According to GGA-PBEsol, Ta2C [Pbcn] (on the lattice of Mo2C) has an average distance from each atom to its closest neighbor of 2.089 Å and an average nearest-neighbor distance at the 3-coordinate Ta site of 2.100 Å.

According to r²SCAN, SnSiO4 [Pc, No. 7] ((001)-plane biaxial strain: +2%, cell clamped out of plane) has an average distance from each atom to its closest neighbor of 1.734 Å, a distance from tin to the closest atom in its first coordination shell of 1.923 Å and a first-shell Sn bond distance (max.) of 2.183 Å.

According to rev-vdW-DF2, SnGeIn2Te5 [R3m, No. 160] (at the lattice parameters of SnGeBi2Te5) has an average distance from each atom to its closest neighbor of 2.972 Å and an average nearest-neighbor distance at the 6-coordinate In site of 3.077 Å.

At the GGA-PBEsol level, CaSnS2 [R-3m, No. 166] (at the lattice parameters of CaPbS2) shows an average distance from each atom to its closest neighbor of 2.872 Å and an average nearest-neighbor distance at the 6-coordinate Sn site of 2.931 Å.